[DFT-r2SCAN] α-quartz GeO2 (P3121), S on O's site, net spin 0 μB at charge +2 and 1 μB at charge +1, in a metastable form at charge +1 (remark: it has rearranged away from the named sites; the same atoms are lower as another defect; this method missed its lab check): transition level above valence band (+2/+1) = 2.09 eV, transition level below conduction band (+2/+1) = 2.13 eV
[DFT-r2SCAN] disilicon dinitride oxide (No. 36), substitutional B on the Si site, spin-polarized, total moment 1 μB at charge state 0 and 0 μB at charge state -1 (remark: this method missed its lab check): transition level above valence band (0/-1) = 0.61 eV, transition level below conduction band (0/-1) = 5.02 eV